Simulation summary

Mo7Si3 [P1]
functional: r2SCAN
volume per atom: 14 Å³ per atom

magnesium thioaluminate (MgAl2S4) [Fd-3m], (110)-oriented surface
functional: r2SCAN
remark: may be polar
surface energy per unit area: 0.8 J/m²

Co2Rh(010) slab [Pnma]
functional: r2SCAN
surface energy per unit area: 2.0 J/m²

BeWN2 [P6_3mc]
functional: HSE06
computed VBM–CBM gap: 1.9 eV